{"formula": "Tc3V", "sg": "Fm-3m", "xc": "r2SCAN", "calculated density [g/cc]": 10.18, "decomposition energy ΔE_d (compound minus competing phases) [meV/atom]": 137, "cohesive energy of the solid [eV per atom]": 5.94, "density of states at the Fermi level [per eV per atom]": 0.99}